First-principles data

V2AlC [P63/mmc], In diffusion via vacancies, Al-site substitutional–vacancy pair, vacancy also on the Al site | RPBE on r²SCAN geometries (remark: not checked against measurements) | solute-vacancy binding energy (positive if they attract): 0.18 eV
Ru2Al3 [I4/mmm], Ta diffusion via vacancies, Al-site substitutional–vacancy pair, vacancy also on the Al site | PBEsol on r²SCAN geometries (remark: not checked against measurements; a lower, disordered structure isn't counted) | solute-vacancy binding energy (positive if they attract): 0.08 eV
MoN [Pnma], Fe diffusion via vacancies, replacing molybdenum, paired with a molybdenum vacancy, with b < c < a | r2SCAN meta-GGA (remark: not checked against measurements; the perfect host can distort, which makes this less sure) | solute-vacancy binding energy (positive if they attract): 0.13 eV
IrAl [Pm-3m], Zr migration by the vacancy mechanism, on Al's site, paired with a vacancy of Al | RPBE on r²SCAN geometries (remark: not checked against measurements) | solute-vacancy binding energy (positive if they attract): 0.12 eV
RuSi [Pm-3m], Ag diffusion via vacancies, Si-site substitutional–vacancy pair, vacancy also on the Si site | PBEsol on r²SCAN geometries (remark: not checked against measurements; may not be converged with the cell's size) | solute-vacancy binding energy (positive if they attract): -0.25 eV
RhAl [Pm-3m], Mn diffusion via vacancies, Rh-site substitutional–vacancy pair, vacancy also on the Rh site | PBEsol on r²SCAN geometries (remark: not checked against measurements) | solute-vacancy binding energy (positive if they attract): -0.09 eV
TaB2 [P6/mmm], In migration by the vacancy mechanism, on Ta's site, paired with a vacancy of Ta | r2SCAN meta-GGA (remark: not checked against measurements; the ideal crystal is unstable in this method) | solute-vacancy binding energy (positive if they attract): 0.19 eV
OsAl [Pm-3m], Ca diffusion via vacancies, Os-site substitutional–vacancy pair, vacancy also on the Os site | PBEsol on r²SCAN geometries (remark: not checked against measurements) | solute-vacancy binding energy (positive if they attract): 0.37 eV
Ni2Al3 [P-3m1], Rh diffusion via vacancies, Ni-site substitutional–vacancy pair, vacancy also on the Ni site | PBEsol on r²SCAN geometries (remark: not checked against measurements) | solute-vacancy binding energy (positive if they attract): 0.05 eV